Computed values

crystal  space group  theory  enthalpy of formation [eV atom⁻¹]
NbIr₂Co  Cmcm, no. 63  PET-OMat-S (machine-learned potential)  -0.46
Sr₂Cu₆Sn  C2/m, no. 12  HSE06  -0.10
NiCu2Sn4  R-3m  PBEsol  -0.10
ZrTa₃O₆  R3̄, no. 148  r2SCAN  -2.90